DFT results

Task: estimate the r2SCAN+rVV10 result for amorphous Ga74Sn26 oxide (remark: a learned potential made the glass; this method failed its lab check; its conductivities tend to be low).
Answer: Allen-Feldman thermal conductivity at 300 K 0.889 W/(m K) and thermal diffusivity at 300 K 0.345 mm²/s

Q: What does DFT-HSE06 give for Li in an interstitial position (Li_i) in a-O60Al40 (remark: this method failed its lab check; a learned potential made the glass; the carrier often lies away from the defect)?
A: The standard deviation over sites of the transition level above valence band (+1/0) is 0.33 eV.

Q: What does r2SCAN+rVV10 give for a-(Al2O3)0.818(SiO2)0.182 (remark: a learned potential made the glass)?
A: The harmonic heat capacity (100 K) is 0.218 J/(g K), the harmonic heat capacity (150 K) is 0.391 J/(g K), the harmonic heat capacity (200 K) is 0.546 J/(g K), the harmonic heat capacity (250 K) is 0.675 J/(g K), the harmonic heat capacity (300 K) is 0.778 J/(g K) and the harmonic heat capacity (400 K) is 0.922 J/(g K).

Q: What does r2SCAN+rVV10 give for a-(SiO2)0.42(HfO2)0.32(GeO2)0.26 (remark: a learned potential made the glass; the cells have voids)?
A: The density is 4.63 g/cm³.

Task: estimate the r2SCAN+rVV10 result for a-(Y2O3)0.857(HfO2)0.095(Ta2O5)0.048 (remark: a learned potential made the glass).
Answer: density 5.540 g/cm³, Young's modulus 114.320 GPa, mean coordination of the cations 6.118, mean bond length 2.261 Å and formation energy -3.780 eV/atom

Q: What does r2SCAN+rVV10 give for a-(ZnO)0.79(GeO2)0.21 (remark: a learned potential made the glass)?
A: The density is 5.24 g/cm³.

Task: estimate the DFT-HSE06 result for Al in an interstitial position (Al_i) in a-O66.67Zr33.33 (remark: this method failed its lab check; a learned potential made the glass).
Answer: standard deviation over sites of the transition level above valence band (+2/+1) 0.37 eV and standard deviation over sites of the transition level above valence band (+3/+1) 0.19 eV

Q: What does DFT-HSE06 give for amorphous Si49La29Sc22 oxynitride with 12% N (remark: a learned potential made the glass)?
A: The computed gap with tail states is 4.930 eV.

Q: What does DFT-r2SCAN give for amorphous B62Ca21Si17 oxynitride with 32% N (remark: a learned potential made the glass)?
A: The static dielectric constant is 6.517.

Q: What does r2SCAN with HSE06's shift give for a-Sb50Te23S27 (at.%) (remark: a learned potential made the glass)?
A: The refractive index at 1550 nm is 4.500.

Task: estimate the DFT-r2SCAN result for Fe67B28C5 amorphous alloy (at.%) (remark: a learned potential made the glass).
Answer: harmonic heat capacity (500 K) 0.559 J/(g K) and harmonic heat capacity (600 K) 0.573 J/(g K)

Q: What does r2SCAN+rVV10 give for a-(TiO2)0.827(Nb2O5)0.117(GeO2)0.056 (remark: a learned potential made the glass)?
A: The density is 4.008 g/cm³, the Young's modulus is 109.866 GPa, the mean coordination of the cations is 5.526, the mean bond length is 1.930 Å and the formation energy is -3.101 eV/atom.